| Compound | Symmetry | Case | Theory | Remark | Work function [eV] |
|---|---|---|---|---|---|
| Fe₁₃Si₂ (iron silicide) | C2/m | (001)-oriented surface, 14.0 Å film | DFT-PBEsol | - | 4.29 |
| intermetallic Nb₂Co₃Cu(010) surface | Ama2 | 4.1 Å film | DFT-PBEsol | - | 4.17 |
| Sr₂Sb (strontium antimonide) | I4/mmm | (100)-oriented surface, 9.9 Å film | DFT-PBEsol | - | 2.42 |
| TiTa₂Se₄ (titanium tantalum selenide) | C2/m | (110)-oriented surface, 13.1 Å film | BEEF-vdW | - | 4.56 |
| intermetallic Zr₂PdAl | - | (110) film, about 11 Å thick, with In for the outermost Al | HISS | - | 3.99 |
| Ni2AuCu | P4mm | (110) surface, 5.7 Å film | DFT-PBEsol | - | 5.13 |
| intermetallic Sc₄Ir₃Ag(112̄0) surface | R3̄m | 6.8 Å film | DFT-r2SCAN | - | 3.92 |
| CoNi3 | R-3m | (10-10) surface, 4.9 Å film | DFT-PBEsol | - | 4.82 |
| intermetallic RhCo₄(001) surface | I4/mmm | 8.7 Å film | BEEF-vdW | - | 4.61 |
| NbCoP (niobium cobalt phosphide) | P6̄2m | (101̄0)-oriented surface, 5.2 Å film | HISS | - | 3.79 |
| NiNbGe2 | P4/nmm | (101) surface, 10.1 Å film | DFT-HSE06 | doubtful | 4.85 |
| intermetallic Ti₃Rh₂Pt₂(001) surface | C2/m | 18.8 Å film | r2SCAN+SOC | - | 4.44 |
| intermetallic Fe₂PtAu | - | (110) film, about 8 Å thick, with Li for the outermost Au | DFT-r2SCAN | - | 4.06 |
| intermetallic SrIrZnSn(112̄0) surface | R3m | 4.4 Å film | DFT-HSE06 | - | 3.13 |
| ZrTaSn₂Se₈ (zirconium tantalum tin selenide) | P2/m | sheet, 1 layer | HSE06+D3(BJ) | doubtful | 5.48 |
| intermetallic Zr₂CoNi(010) surface | P2₁/m | 8.0 Å film | DFT-HSE06 | - | 3.94 |